First-principles data

| formula | symmetry | case | theory | remark | ¹⁷⁷Hf A-tensor eigenvalue of smallest magnitude [MHz] | principal component of A(¹⁷⁷Hf) with the second-largest magnitude [MHz] | ¹⁷⁷Hf principal hyperfine coupling constant (largest in magnitude) [MHz] |
|---|---|---|---|---|---|---|---|
| monoclinic HfO2 | P21/c, monoclinic | C–S defect pair (C_O–S_O), charge -1, spin 1/2, on the O site with 4 Hf at a mean 2.20 Å and the O site with 3 Hf at a mean 2.08 Å, about C1 symmetry, nucleus: Hf with 6 O at 2.08 to 2.31 Å and 1 C at 2.17 Å, 2.17 Å from the atom with the most spin | HSE06 | this charge is never the stable one; the isotropic part lacks core polarization | 172 | 173 | 216 |